[DFT (PBE)] BGaSbTi6 (space group No. 174), under 12 GPa pressure: change in volume = -7.646 %
[DFT (PBEsol)] MgTa2O6 (space group P42/mnm), at 16 GPa: change in volume = -6.928 %
[DFT (PBE)] Ca3TiCAs2 (space group P-6m2), at 4 GPa (remark: not the ground state): change in volume = -6.396 %
[DFT (PBEsol)] O10SbTa3 (space group No. 99), under 6 GPa pressure: change in volume = -4.201 %